bare ruthenium(0001) versus amorphous HfO2, OH coverage 6.7 nm⁻², initial uptake of (cyclopentadienyl)tris(dimethylamido)hafnium after the inhibitor diethyl sulfide (100 Pa; a layer with a one-molecule gap in each cell wherever it stays), precursor at 10 Pa / transition-state theory on optB88-vdW//r2SCAN+rVV10 (no better than guessing on published processes) (remark: r2SCAN+rVV10 missed its lab check on sticking probabilities; first steps on ideal surfaces, not a film's selectivity; one patch of a glass that a learned potential made; this approach missed its lab check on selectivity; uptake on Ru(0001) is rough) / decadic logarithm of the uptake rate ratio r(Ru(0001))/r(HfO2) at 150 °C: 0.0 / decadic logarithm of the uptake rate ratio r(Ru(0001))/r(HfO2) at 250 °C: -1.4 / decadic logarithm of the uptake rate ratio r(Ru(0001))/r(HfO2) at 350 °C: -2.8